Calculated properties

PET-MAD-S 1.6+D3(BJ) (machine-learned potential) predicts that Ga4Se3S [P3m1, No. 156] (P3m1 chemical order, 17% hetero-pairs) has a volume of 24 Å³/atom.